First-principles data

The band of the wag of CH2 bonded to C and two Rh (one mode per cell) at the reacting site before the step Et* + H* → C2H6 (earlier: C2H6 dissociates at a bond to H) on bare Rh(111) surface (computational cell 1.0 nm² in area) was studied in r2SCAN+rVV10 (remark: not checked against measurements), where its infrared intensity I⊥ (per cell, field perpendicular to the surface plane) equals 2.7 km/mol.
Within rev-vdW-DF2, the reaction Pt(MeCp)(CH3)3* + H* → Pt(CH3)3* + MeCpH* on Pt(111) (MeCpH: 1-methylcyclopentadiene) (remark: this method missed its lab check; only an estimate, as no saddle converged) is found to have a transition-state energy relative to the separately adsorbed reactants of 0.76 eV.
A Ga atom (with a share of the trapped electrons; neighbours O at 1.88, 1.91 and 2.04 Å; nearest metal Zn at 2.37 Å; 5.64 Å from the defect) at interstitial H (charge -1; as a hydroxyl; nearest metals Ga at 2.4 Å, Ga at 2.4 Å, Ga at 2.6 Å, Ga at 2.9 Å and Ga at 3.0 Å) in amorphous Ga-Zn mixed oxide with a molar Ga-to-Zn ratio of 2:1 was studied in r2SCAN (remark: a learned potential made the glass; metals trap two of the electrons; includes a lasting rearrangement of the glass), where its Δns in the atomic sphere relative to the same atom without the defect equals 0.16.
Within r2SCAN on HSE06 geometries, C_Si–Hf_Si in beta-Si3N4 [P63/m] (charge -1, spin 1/2, about Cs symmetry, nucleus: N with 1 C at 1.46 Å and 2 Si at 1.74 to 1.78 Å, 1.46 Å from the atom with the most spin, mean of 2 alike) (remark: the sign means little, as η is near 1) is found to have a ¹⁴N quadrupole coupling constant e²qQ/h of -3.32 MHz.
Within r2SCAN, Zn2SnO4 (P4122) doped with 1.5×10^21 cm^-3 In on Zn sites (6.25% substitution) (periodically repeated neutral dopants, site with 6 O neighbors and point symmetry 2, r2SCAN lattice constants of the pristine host, no SOC) (remark: not checked against measurements; another form is close in energy, and other methods may prefer it) is found to have a doping-induced shift of the lowest VBM-derived level of -0.237 eV, a spectral weight carried by the lowest component of the split valence band maximum of 13 %, a doping-induced shift of the second-lowest sublevel of the split valence band edge of -0.051 eV, a share of the valence-band-edge spectral weight in the second-lowest split level of 47 %, a ΔE on doping of the third-lowest level into which the VB edge splits of 0.006 eV and a SW of the third-lowest valence-band-edge sublevel of 31 %.
Mo_i in 2H-WSe2 was studied in HSE06 (remark: a lower state may be missing; less sure for a partly filled d or f shell; this method missed its lab check), where its charge-state transition level (2+/+) referenced to the VBM equals 0.47 eV, its charge-state transition level (2+/+) under the CBM equals 1.04 eV, its charge-state transition level (+/0) referenced to the VBM equals 1.24 eV and its charge-state transition level (+/0) under the CBM equals 0.27 eV.
Within r2SCAN-D4//ωB97X-D3(BJ), the gas-phase dissociative ionization e⁻ + SbH(iPr)2 → SbH(iPr)⁺ (rearranged) + iPr + 2 e⁻ (remark: not checked against measurements) is found to have a 0 K thermochemical threshold energy of 9.56 eV.
The band of the symmetric Si-C stretch of CH3 bonded to Si (one mode per cell) at the reacting site after the step O-H* + SiMe3(NMe2) → O-SiMe3* + HNMe2 on α-cristobalite SiO2(101) with 2.4 OSiMe3 and 2.4 OH per nm² (1.6 nm² cell) was studied in PBEsol (remark: not checked against measurements; one of several forms of this termination; the product may have lower forms; less sure, as it couples to atoms that were held; rough, from few k-points), where its IR band intensity per simulation cell (sum over both field directions parallel to the surface) equals 2.3 km/mol.
A Cl atom (bonded to Mo) of intact adsorbed MoO2Cl2 on hydroxylated m-HfO2(001) slab with 7.6 bridge-bonded OH per nm² of surface (areal coverage of 0.95 per square nanometer) was studied in PBEsol ΔSCF on r2SCAN+rVV10 geometries (remark: its lab check passed, but had no case like this), where its Cl 2p3/2 binding energy (referenced to the vacuum level of the adsorbate-free surface, calibrated to one measured line) equals 204.27 eV.
Cr migration by the vacancy mechanism in NbB2 [P6/mmm] (on Nb's site, paired with a vacancy of Nb) was studied in RPBE on r2SCAN geometries (remark: not checked against measurements), where its Eb(solute–vacancy), with Eb > 0 for attraction equals -0.01 eV.
gas-phase Y(OAc)3 fragmentation yielding Y(OAc)2 and OAc was studied in ωB97M-V//ωB97X-D3(BJ) (remark: not checked against measurements), where its bond dissociation energy (BDE) at 0 K equals 6.26 eV.
the surface reaction AlH(CH3)2(ads) → Al(CH3)2(ads) + H(ads) on Al/Rh-terminated RhAl(110) initially covered with CH2CHCH2 at 3.0 per nm² (slab area 1.01 × 10⁻¹⁴ cm² per cell) was studied in optB88-vdW//rev-vdW-DF2 (remark: this method puts whole depositions too far uphill), where its ΔEr (each adsorbed species calculated separately) equals -0.11 eV.
Within r2SCAN+rVV10, an MFM capacitor at V = 0 (film: Pca21 Hf0.5Zr0.5O2 (001), both electrodes: TiN (111) with N termination) (8 cation planes thick, ordered alloy, rock-salt TiN strained to fit the film, abrupt single-domain model, polarization counted from cubic fluorite, with 1/2 O removed for each outermost cation at its top interface, polarized toward the top interface, planes counted from the interface that the polarization points away from) (remark: not checked against measurements; an electrode reconstructed) is found to have an average cation Bader charge in cation layer 1 of 2.62 e, an average cation Bader charge in cation layer 2 of 2.67 e, an average cation Bader charge in cation layer 3 of 2.67 e, an average cation Bader charge in cation layer 4 of 2.67 e, an average cation Bader charge in cation layer 5 of 2.67 e and an average cation Bader charge in cation layer 6 of 2.67 e.
An O atom (bonded to 3 In; 2.90 Å from the defect) at an O vacancy with one H 2.8 Å away (charge -1; as H on metal; the missing O was bonded to 3 In; the metals nearest to the vacant site are In at 1.9 Å, In at 2.0 Å, In at 2.5 Å, In at 3.1 Å and In at 3.2 Å) in amorphous In-Ga-Zn-O (In:Ga:Zn = 4:2:3) was studied in r2SCAN (remark: not checked against measurements; a learned potential made the glass; metals trap two of the electrons, and in HSE06 such forms are almost never as stable as charge +1; without the cell's charged background, about 0.2 eV higher per unit of positive charge; with the core hole its sign may differ), where its initial-state O 1s binding energy relative to the average for oxygen in the defect-free film equals -0.21 eV and its ΔEB(O 1s, initial state) with respect to the same site in the defect-free cell equals 0.18 eV.
Within PBEsol on HSE06 geometries, Zn_Al in wurtzite AlN (charge 0, spin 1/2, about C3v symmetry, nucleus: N with 3 Al at 1.85 to 1.89 Å and 1 Zn at 1.97 Å, 3.3 Å from the atom with the most spin, mean of 3 alike) is found to have a ¹⁴N isotropic hyperfine coupling constant of 1.25 MHz, a ¹⁴N dipolar HFCC A_dip (A∥ = A_iso + 2A_dip) of 2.98 MHz, a ¹⁴N quadrupole coupling constant e²qQ/h of 0.90 MHz and a Voronoi spin population of the atom of 0.058 electrons.
Within CCSD(T)//ωB97X-D3(BJ), the protonolysis reaction CrO2Cl2(g) + CH3OH(g) → CrO2(CH3O)Cl(g) + HCl(g) (remark: the same calculation in ωB97M-V missed its lab check on transition metals' reaction enthalpies) is found to have a ΔH_rxn at 298 K of -9.6 kJ mol⁻¹.
Within harmonic transition-state theory on RPBE//rev-vdW-DF2, the reaction AlCpCl* → Al(Cp)* + Cl* on Al/Ru-terminated RuAl(110) (remark: an adsorbate's ring lies on the surface, and has nearly left its metal) is found to have a log10 k_fwd (s⁻¹) at 200 °C of 5.1, a log10 k_fwd (s⁻¹) at 300 °C of 6.4, a log10 k_fwd (s⁻¹) at 400 °C of 7.2 and a 300 °C reverse rate constant per site at unit coverages, log10(k/s⁻¹) of 12.7.
monoclinic (P21/c) Hf0.5Zr0.5O2 with Ge on 6.25% of the cation sites and Ce on 6.25% of the cation sites (stress-free, one quasi-random Hf14Zr14Ge2Ce2O64 cell) was studied in PBEsol, where its average clamped static dielectric constant equals 20.7, its ε_min^S (static, smallest principal value) equals 17.8, its intermediate principal clamped static permittivity ε^S equals 20.7 and its largest principal static dielectric constant at fixed strain equals 23.5.
NiGe [Pnma] (structure type MnP, b < a < c, shear plane (101), shear direction [010], all other σij = 0) was studied in PBEsol (remark: not checked against measurements; the functionals may not fail in the same way), where its shear strain (engineering) at peak stress equals 10.5 %.
Within r2SCAN, an O atom (bonded to 1 In, 1 Ga and 1 Zn; 2.72 Å from the defect) at an O vacancy with one H 2.1 Å away (charge -1; as H on metal; the missing O was bonded to 3 In; the metals nearest to the vacant site are In at 1.8 Å, In at 2.1 Å, In at 2.5 Å, In at 3.7 Å and In at 3.7 Å) in amorphous In-Ga-Zn-O (In:Ga:Zn = 3:1:2) (remark: not checked against measurements; a learned potential made the glass; the structure isn't a minimum in HSE06; it may ionize in a larger cell; metals trap two of the electrons, and in HSE06 such forms are almost never as stable as charge +1; without the cell's charged background, about 0.2 eV higher per unit of positive charge; with the core hole its sign may differ) is found to have an initial-state O 1s binding energy relative to the average for oxygen in the defect-free film of -0.36 eV and a ΔEB(O 1s, initial state) with respect to the same site in the defect-free cell of -0.28 eV.
C on O's site next to Si on Al's site in α-Al2O3 [R-3c] (charge +2, spin 1/2, about C1 symmetry, nucleus: O with 1 Si at 1.78 Å and 3 Al at 1.86 to 2.13 Å, 2.63 Å from the atom with the most spin) was studied in PBEsol on HSE06 geometries (remark: the sign means little, as η is near 1), where its oxygen-17 quadrupole coupling constant (QCC) equals 3.24 MHz.
Within HSE06, Si-site Sb near the boundary between SiO2 and polar-face 4H-SiC (within the 4H-SiC layer, 1.3 Å from its C-polar (000-1) face adjoining SiO2 at interface 2, site bonded to 4 C) (remark: one site in one model) is found to have a M_tot (spin) for charge state +1 of 0.00 μB, a length of the shortest bond formed by the Sb atom, with C, charge state +1 of 2.045 Å and a net atomic charge on the Sb atom from IAO population analysis, charge state +1 of 1.46 e.
Within transition-state theory on RPBE with r2SCAN+rVV10's prefactor, a single Ti adatom on Al(110) (remark: the same calculation in r2SCAN+rVV10 missed its lab check on barriers; the adatom is metastable, as it's lower once it enters or rearranges the surface; the prefactor is assumed, and may be tenfold off) is found to have a single-path rate of place exchange between adatom and surface atom at 25 °C of 5.1e+10 s⁻¹ and a single-path rate of place exchange between adatom and surface atom at 100 °C of 1.4e+11 s⁻¹.
Within DD-r2SCAN, Ni_Ti in rutile (TiO2) (overall spin moment 1 μB when the defect charge is -1, 2 μB when it is -2) (remark: depends on the cell's size; the host also self-traps holes; such values missed their lab check) is found to have an E_abs for hole photoemission to the valence band from q = -1 (vertical) of 2.00 eV.